First-principles data

| crystal | space group | case | theory | remark | ¹⁷O quadrupolar coupling constant CQ [MHz] | atomic spin population (Voronoi partitioning) [electrons] |
|---|---|---|---|---|---|---|
| monoclinic ZrO2 | - | Au(Zr) center, charge +2, spin 1/2, about C1 symmetry, nucleus: O with 3 Zr at 2.17 to 2.24 Å, with the most spin | r2SCAN on HSE06 geometries | - | -11.5 | 0.712 |
| HfZrO4 | Pc, #7 | Sc(Hf)–F(O) center, polar orthorhombic phase, Hf and Zr in alternate (001) planes, charge +1, spin 1/2, on the O site with 2 Hf and 1 Zr at a mean 2.11 Å, about C1 symmetry, nucleus: O with 2 Zr at 2.06 to 2.15 Å and 1 Hf at 2.13 Å, 2.68 Å from the atom with the most spin | r2SCAN on HSE06 geometries | a lower, rearranged state exists | 0.81 | 0.054 |
| α-Al2O3 | R-3c | Zn on Al's site next to interstitial H, charge +2, spin 1, about C1 symmetry, nucleus: O with 4 Al at 1.87 to 2.02 Å, 2.49 Å from the atom with the most spin | r2SCAN on HSE06 geometries | - | -1.06 | 0.146 |
| HfO2 | Pca21, #29 | Sr(Hf) center, charge -1, spin 1/2, about C1 symmetry, nucleus: O with 1 O at 2.07 Å, 2 Hf at 2.08 Å and 1 Sr at 2.33 Å, with the most spin | r2SCAN on HSE06 geometries | this charge is never the stable one; the electron may be partly the host's own | -9.02 | 0.559 |
| HfSiO4 | I41/amd, #141 | V(O)–La(Hf) center, charge +2, spin 1/2, about C1 symmetry, nucleus: O with 1 Si at 1.64 Å and 2 Hf at 2.11 to 2.26 Å, 2.68 Å from the atom with the most spin | r2SCAN on HSE06 geometries | the defect's images may have set the spin's place | 3.13 | 0.014 |
| anatase TiO2 | I41/amd, #141 | Cr(Ti) center, charge +1, spin 1/2, about Cs symmetry, nucleus: O with 1 Cr at 1.90 Å and 2 Ti at 1.96 to 1.98 Å, 1.9 Å from the atom with the most spin, mean of 2 alike | r2SCAN on HSE06 geometries | - | -3.14 | 0.019 |
| cubic Y2O3 | - | N(O)–Hf(Y) center, charge +1, spin 1/2, on the Y site with 6 O at a mean 2.28 Å, about C1 symmetry, nucleus: O with 4 Y at 2.21 to 2.34 Å, 4.66 Å from the atom with the most spin | r2SCAN on HSE06 geometries | - | -0.87 | 0.016 |
| ZrSiO4 | I41/amd | vacancy of Zr, charge -1, spin 1/2, about C1 symmetry, nucleus: O with 1 Si at 1.70 Å and 1 Zr at 2.38 Å, with the most spin | r2SCAN on HSE06 geometries | this charge is never the stable one; the state is in doubt | -13.3 | 0.803 |
| monoclinic Ga2O3 | - | V(Ga)–Sn(Ga) center, charge -1, spin 1/2, on the Ga site with 4 O at a mean 1.84 Å and the Ga site with 4 O at a mean 1.84 Å, about Cs symmetry, nucleus: O with 2 Ga at 1.98 to 1.99 Å, with the most spin | r2SCAN on HSE06 geometries | this charge is never the stable one | -14.0 | 0.896 |
| α-quartz SiO2 | P3221, #154 | Hf(Si)–F(O) center, charge 0, spin 1/2, about C1 symmetry, nucleus: O with 1 Si at 1.60 Å and 1 Hf at 1.91 Å, 4.58 Å from the atom with the most spin | r2SCAN on HSE06 geometries | this charge is never the stable one | -2.72 | 0.020 |
| B1 MgO | - | Na(Mg)–B(Mg) center, charge +1, spin 1/2, about C1 symmetry, nucleus: O with 6 Mg at 2.10 to 2.17 Å, 2.68 Å from the atom with the most spin | r2SCAN on HSE06 geometries | - | -2.68 | 0.148 |